Calculated properties

Compound & Case & Theory & Average number of hydrogen bonds donated to outer-sphere water molecules & Average number of HBs accepted from the outer solvating waters \\
\hline
aqueous-phase C5H2F6O2 & singlet, closed by a hydrogen bond from an acidic OH to another of its oxygens, protonated at carbonyl O; ligand, in any protonation state: hexafluoroacetylacetonate & B3LYP-D4/C-PCM with 12 explicit outer waters & 0.0 & 1.7 \\
aqueous-phase C10H16N2O8 & singlet, protonated at amine N ×2 and carboxyl O ×2; ligand, in any protonation state: ethylenediaminetetraacetate & B3LYP-D4/C-PCM with 12 explicit outer waters & 2 & 7.3 \\
aqueous-phase HF & singlet & B3LYP-D4/C-PCM with 12 explicit outer waters & 1 & 1.7 \\
aqueous-phase CH2N4 & singlet, protonated at ring N; ligand, in any protonation state: tetrazolate & B3LYP-D4/C-PCM with 12 explicit outer waters & 1 & 3 \\